First-principles data

Within r2SCAN on HSE06 geometries, the O-B pair (O_{N}–B_{N}) in h-boron nitride [P63/mmc] (q = 0, S = 1/2, approximately C1 symmetry, experimental lattice) is found to have a net spin on all the B atoms of 0.81 electrons, a net spin on all the N atoms of 0.18 electrons and a net spin on all the O atoms of 0.01 electrons.